Calculations on CdAg2SiTe4 (I-42m) with PBEsol yield a formation energy per atom of -0.12 eV per atom. Calculations on SeP2O6F2 (P-3) with BEEF-vdW yield a formation energy per atom of -1.78 eV per atom. With PET-MAD-S 1.6 (machine-learned potential), we obtain for zinc-blende AlAs (F-43m) a formation energy per atom of -0.61 eV per atom. Measurements on it find a formation enthalpy of -116.3 kJ/mol (zincblende, 300 K). Calculations on SnHgAg2S4 (I-42m) with vdW-DF2 yield a formation energy per atom of -0.29 eV per atom. Calculations on aluminum phosphide (P4_2/mnm) with RPA@r2SCAN yield a formation energy per atom of -0.73 eV per atom. In experiments on AlP (F-43m), the formation enthalpy is -39.8 kcal/mol (298 K). Calculations on Ga2AlPAs2 (Cm) with PET-OMat-S (machine-learned potential) yield a formation energy per atom of -0.41 eV per atom. Calculations on TaNb3PN3 (Cm) with PBEsol yield a formation energy per atom of -1.06 eV per atom. Calculations on CuNiRu2 (R-3m) with r2SCAN+rVV10 (remark: doubtful: it includes the strain energy of another functional's geometry) yield a formation energy per atom of 0.25 eV per atom.